| crystal | system | functional | remark | result |
|---|---|---|---|---|
| (0001) face of beta-Si₃N₄ carrying 6.0 NH₂ sites and 6.0 NH sites per nm² | band of the skeletal bend at CH bonded to two C and Hf (the lower in wavenumber of 2 such; 2 modes per cell) at the reacting site after the step N-H* + HfCp(NMe2)3 → N-Hf(C5H5)(NMe2)2* + HNMe2, cell area 1.5 nm² | rev-vdW-DF2 | such values missed their lab check in r2SCAN+rVV10; the product may have lower forms | intensity-weighted band center in the harmonic approximation 608 cm⁻¹ |
| dissociation of adsorbed SiH₃ into adsorbed SiH₂ and H on Mo(321) | - | harmonic transition-state theory on optB88-vdW//rev-vdW-DF2 | the same calculation in rev-vdW-DF2 missed its lab check on barriers | decadic logarithm of the forward rate coefficient in s⁻¹ at 200 °C 12.6; decadic logarithm of the forward rate coefficient in s⁻¹ at 300 °C 12.7; decadic logarithm of the forward rate coefficient in s⁻¹ at 400 °C 12.8; log₁₀(k_−1/s⁻¹), reverse step, per site with θ = 1 for each reacting adsorbate, T = 300 °C 8.2 |
| 4H-SiC | Ir interstitial (Irᵢ), energetically preferred configuration in each charge state | HSE06 hybrid DFT | not checked against measurements | relaxation volume in charge state -1 with the Fermi level at the valence band maximum 19.9 Å3; ΔV_rel (q = -1, E_F = E_C) 19.5 Å3; gradient of formation energy against tensile biaxial strain, (001) plane, charge -1, p-type limit (E_F at VBM) -382 meV/%; lowest slope of formation energy vs. tensile strain among defect orientations, uniaxial stress along [100], charge -1, Fermi level at the valence band maximum -169 meV/%; upper limit over orientations of the formation energy vs. tensile strain slope, uniaxial stress along [100], charge -1, Fermi energy at the valence band edge -116 meV/% |
| amorphous GaZnO_x (Ga/Zn = 1/5) | Zn atom (bonded to 4 O; 3.84 Å from the defect) (the higher in shift of 2 such) at an O vacancy holding two H (charge +2; as one H on metal and a hydroxyl; the missing O was bonded to 4 Zn; nearest metals Zn at 2.1 Å, Zn at 2.2 Å, Zn at 2.3 Å, Zn at 2.8 Å and Zn at 3.7 Å) | r2SCAN meta-GGA | not checked against measurements; a learned potential made the glass; without the cell's charged background, about 0.2 eV higher per unit of positive charge; with the core hole its sign may differ | initial-state Zn 1s core-level binding energy shift relative to the Zn average in the defect-free film 0.48 eV; initial-state contribution to the Zn 1s binding energy shift, referenced to the same atom with no defect present 0.51 eV |
| antipolar orthorhombic (Pbca) ZrO2 with Ga on 6.25% of the cation sites and compensating vacancies on 1.56% of the O sites | stress-free, one quasi-random Zr30Ga2O63 cell | r²SCAN+rVV10 | not checked against measurements | minimum pseudocubic lattice parameter 5.024 angstrom; b_pc (a_pc ≤ b_pc ≤ c_pc) 5.083 angstrom; maximum pseudocubic lattice parameter 5.238 angstrom |
| isolated neutral Rb–Pt diatomic system | collision: head-on, energy: CM frame, electronic state: lowest found | scalar-relativistic MP2 | not checked against measurements; lacks spin-orbit coupling, which matters here | distance of closest approach r_0 at E = 1 eV 1.888 angstrom; distance of closest approach r_0 at E = 3 eV 1.801 angstrom; distance of closest approach r_0 at E = 10 eV 1.636 angstrom; distance of closest approach r_0 at E = 30 eV 1.434 angstrom; distance of closest approach r_0 at E = 100 eV 1.181 angstrom |
| (0001̄) face of 4H-SiC terminated by hydrogen | neutral S atom on C's site, 0.98 nm² supercell | r²SCAN+rVV10 | - | mean length of the S atom's bonds to the host (in the fifth atomic layer) 2.25 Å |
| single Cl atom adsorbed on a free-standing β-arsenene monolayer | - | dielectric-dependent range-separated hybrid r²SCAN | such values missed their lab check | trap level E_t − E_v (+/0) 1.05 eV; trap depth E_c − E_t (+/0) 2.03 eV; (+1/0) charge transition level relative to the vacuum level -5.24 eV; trap level E_t − E_v (0/-) 1.63 eV; trap depth E_c − E_t (0/-) 1.46 eV; (0/-1) charge transition level relative to the vacuum level -4.67 eV |